Simulation summary

We ran GGA-PBEsol on a neutral Si vacancy in Pt2Si (Fmmm) (under +1.2% of biaxial strain in the (110) plane, 24-atom cell, Pt-rich) and found that its E_form is 1.0 eV.

When the neutral nitrogen vacancy in β-NOTa (#14) (24-atom supercell, referenced to the pure elements) is calculated with GGA-PBEsol (remark: doubtful: it includes the strain energy of another functional's geometry), the E_form is 3.3 eV.

When a neutral oxygen self-interstitial in tetragonal IrO2 (iridium oxide) (#136) (24-atom cell, O-rich growth conditions) is calculated with GGA-PBE, the E_form is 3.5 eV.

We ran RPBE on the neutral titanium vacancy (5-fold site) in tetragonal BaCaO6Ti2 (#99) (30-atom supercell, referenced to the pure elements) (remark: doubtful: it includes the strain energy of another functional's geometry) and found that its E_form is 13.3 eV.

We ran GGA-PBEsol on the neutral germanium vacancy (site 1 of 3) in triclinic Ge3N4O2Si (#1) (30-atom supercell, referenced to the pure elements) and found that its E_form is 10.2 eV.

When a neutral O vacancy in BaSrO2 (C2/m) (under -3.6% of biaxial strain in the (11-20) plane ({110} on the underlying cubic axes), 36-atom cell, from the pure elements) is calculated with GGA-PBEsol, the E_form is 6.1 eV.

We ran MACE-MPA-0 (machine-learned potential) on the neutral silicon vacancy (site 2 of 2) in monoclinic ordered Ge0.25Si0.75O2 (#10) (48-atom supercell, referenced to the pure elements) and found that its E_form is 13.2 eV.

When a neutral Cd-on-Li antisite (site 2 of 4) in Li4PdCdIn2 (R3m) (32-atom cell, from the pure elements) is calculated with GGA-PBE, the E_form is 0.3 eV.

We ran GGA-PBEsol on neutral gallium on the aluminum site in rhombohedral AlAsGa3Sb3 (#160) (32-atom supercell, -1.5% in-plane biaxial strain, (0001)-oriented in the ordered crystal's frame, pure-element reservoirs) (remark: doubtful) and found that its E_form is 0.2 eV.

When a neutral hydrogen interstitial in orthorhombic Na2Se5Si2 (#63) (36-atom supercell, referenced to the pure elements) is calculated with LAK (remark: doubtful: it includes the strain energy of another functional's geometry), the E_form is 2.7 eV.

When a neutral platinum self-interstitial in 1T-platinum ditelluride (27-atom cell, Pt-rich growth conditions) is calculated with MACE-MPA-0 (machine-learned potential), the E_form is 0.8 eV.

When a neutral Sb-on-P antisite in Ga2PSb (P3m1) (36-atom cell, from the pure elements) is calculated with PBE+D3(BJ) (remark: doubtful: it includes the strain energy of another functional's geometry), the E_form is 0.2 eV.

When the neutral germanium vacancy in rhombohedral GeSb2Se2Te2 (#160) (28-atom supercell, referenced to the pure elements) is calculated with rev-vdW-DF2, the E_form is 1.4 eV.

We ran GGA-PBE on the neutral gallium vacancy in rhombohedral AlGaO3 (#155) (40-atom supercell, referenced to the pure elements) and found that its E_form is 8.3 eV.

When the neutral gallium vacancy in 2H delafossite copper gallium oxide (32-atom supercell, referenced to the pure elements) is calculated with GGA-PBEsol, the E_form is 6.9 eV.

When the neutral hafnium vacancy (site 2 of 2) in tetragonal ordered Hf0.8Ti0.2N (#139) (50-atom supercell, referenced to the pure elements) is calculated with r²SCAN (remark: doubtful: it includes the strain energy of another functional's geometry), the E_form is 1.7 eV.